Calculated properties

crystal & space group & method & result \\
\hline
orthorhombic Cs₄Zn₃F₁₀ & Cmce, No. 64 & DFT-r2SCAN & root-mean-square displacement of Cs along one axis at 298 K 0.135 angstrom; root-mean-square displacement of Zn along one axis at 298 K 0.106 angstrom; root-mean-square displacement of F along one axis at 298 K 0.140 angstrom \\
SmVO4 & I41/a & DFT-r2SCAN & root-mean-square displacement of Sm along one axis at 298 K 0.067 angstrom; root-mean-square displacement of V along one axis at 298 K 0.064 angstrom; root-mean-square displacement of O along one axis at 298 K 0.085 angstrom \\
orthorhombic CsLi₂Cl₃ & Pbcn, No. 60 & r2SCAN+rVV10 & root-mean-square displacement of Cs along one axis at 298 K 0.175 angstrom; root-mean-square displacement of Li along one axis at 298 K 0.160 angstrom; root-mean-square displacement of Cl along one axis at 298 K 0.170 angstrom \\
scheelite-type yttrium orthovanadate & - & DFT-r2SCAN & root-mean-square displacement of Y along one axis at 298 K 0.067 angstrom; root-mean-square displacement of V along one axis at 298 K 0.063 angstrom; root-mean-square displacement of O along one axis at 298 K 0.083 angstrom \\